Crystal & Symmetry & Case & Functional & Result \\
\hline
Dy2O3 & P-3m1 & - & r2SCAN with HSE06 band edges & p type limit above valence band 1.36 eV; n type limit below conduction band 0.08 eV \\
SrNi$_2$Fe(PO$_4$)$_3$(110) surface & Imma, orthorhombic & terminated by a half-occupied layer of Fe, with O beneath & r2SCAN+U & surface energy 0.96 J/m² \\
IrAs$_{0.75}$Sb$_{2.25}$ & Im$\bar{3}$, cubic & random solid solution & HSE06 & gaps to the conduction edge at other points (near k = (0.23, 0.21, 0)) 0.73 eV; gaps to the conduction edge at other points (P) 0.81 eV \\
MgGa$_2$GeN$_4$ & I$\bar{4}$2m, tetragonal & point defect v$_{Ga}$ & r2SCAN with HSE06 band edges & transition level above valence band (-2/-3) 2.76 eV; transition level below conduction band (-2/-3) 0.66 eV \\
Al$_{17}$O$_{21}$N$_3$ & P1, triclinic & point defect Al$_{N}$, 1a position with (x, y, z) = (0.48, 0.24, 0.51) & HSE06 & transition level above valence band (0/-1) 5.20 eV; transition level below conduction band (0/-1) 0.67 eV; transition level above valence band (-1/-2) 5.28 eV; transition level below conduction band (-1/-2) 0.59 eV \\
Ir$_2$S$_3$ & Pbcn, orthorhombic & point defect Ir$_{i}$, in the growth environment that most promotes this defect & r2SCAN with HSE06 band edges & formation energy with Fermi level at valence band top (charge +3) 3.82 eV; formation energy with Fermi level at valence band top (charge +2) 4.04 eV; formation energy with Fermi level at valence band top (charge +1) 4.52 eV; formation energy with Fermi level at valence band top (charge 0) 5.20 eV; formation energy with Fermi level at valence band top (charge -1) 6.43 eV \\
Cs$_2$CrO$_4$(101) surface & Pnma, orthorhombic & terminated by 2 O, with Cs beneath, from the bulk band edges & r2SCAN & ionization potential 6.10 eV \\
TiMo5Si2 & P-4m2 & (001) surface, ending in half a plane of Ti over Mo2Si & r2SCAN & outer atoms move out from slab middle (Ti) -0.06 Å \\